Simulation summary

Compound; System; Functional; Remark; Result
loss of a C atom from CNH* to the W(110) surface, leaving NH* + C*; -; rev-vdW-DF2; not checked against measurements; energy of reaction with all species adsorbed separately -1.24 eV
dried a-SiO2 substrate with strained Si exposed at the surface and free OH at 1.4 groups/nm²; reaction O-H* + B2H6 → O-B2H5* + H2, 1.45 nm² cell; HSE06-D3(BJ)//r2SCAN+rVV10; "not checked against measurements; one patch of a glass that a learned potential made; other bonds change too; the slab has a lower form"; reaction energy including product desorption, relative to the separated reactants -0.48 eV